Simulation summary

Within DFT-PBEsol, Ba2LaNbO6 (C2/m) (-1.2% biaxial strain in the (001) plane) is found to have a longest distance from Ba to its first shell of neighbours of 2.754 Å and a strain normal to the (001) plane of 1.258 %.
Within DFT-PBEsol, Ba2SrTi3O9 (Cm) (+2.25% biaxial strain in the (001) plane) is found to have a longest distance from Ba to its first shell of neighbours of 3.001 Å and a strain normal to the (001) plane of -1.624 %.
BaTiO3 (Amm2) (+2% uniaxial strain along [010]) was studied in DFT-PBE, where its longest distance from Ba to its first shell of neighbours equals 3.123 Å and its mean transverse strain equals -0.121 %.
Within DFT-PBEsol, BaSrTi2O6 (Pmm2) is found to have a longest distance from Ba to its first shell of neighbours of 2.884 Å.